Computed values

Task: estimate the r2SCAN+rVV10 result for the reaction [C6H6N]* + Ru(tmm)(CO)3 → [C6H6N]Ru(tmm)(CO)2* + CO (Ru(tmm)(CO)3 = tricarbonyl(trimethylenemethane)ruthenium) at a full inhibitor layer of aniline (bound by aniline + OH* → C6H6N* + H2O; 3.8 per nm²) on disordered RuO2 layer on Ru(0001), with 3.8 OH per nm² (a model of ruthenium's native oxide) (1.57 nm² cell) (remark: not checked against measurements; from a constrained structure, not a true saddle; one patch of a glass that a learned potential made).
Answer: TS energy relative to separated reactants 2.93 eV and ETS − EIS, with the adsorbed state as initial state (IS) 3.47 eV

Q: What does r2SCAN on r2SCAN+rVV10 geometries give for a free-standing (110) film of 8 cation layers cut from polar orthorhombic (Pca21) ZrO2 (polar axis c, with 1 × (O added as a peroxide) on each face per 37 Å² cell) (remark: not checked against measurements)?
A: The surface energy (mean of both faces, relative to the crystal and free O2 at 0 K) is 1.67 J/m², the E_form from bulk monoclinic P21/c and free molecular O2 at 0 K is 533.2 meV per cation, the energy of the parent bulk crystal relative to the bulk monoclinic (P21/c) phase is 50.0 meV per cation, the ΔE_rxn for bare film + O2 → surface peroxide, per O added (negative if exothermic) is 0.029 eV and the absolute value of the vacuum-level discontinuity across the film is 0.01 eV.